Within DFT-LDA, CsNaLiSb [R3m, No. 160] (remark: doubtful: the gap is so narrow that the bands may be inverted) is found to have a directionally averaged hole effective mass (harmonic mean) of 0.517 mₑ.
K2ScSbTe2S2 [P2/m, No. 10] was studied in HSE, where its computed band gap equals 1.4 eV.